NiTa$_7$ (No. 139), using the V$_7$Ni cell parameters | hybrid DFT (HSE06) | calculated band gap: 0.00 eV
C8H6F3NO (P-1) | evGW@r2SCAN | calculated band gap: 6.94 eV
TaAlBa$_2$O$_6$ (No. 225) | DFT (PBEsol) | calculated band gap: 3.60 eV
PbFeTi (No. 194) | DFT (r2SCAN) (remark: not the ground state) | calculated band gap: 0.00 eV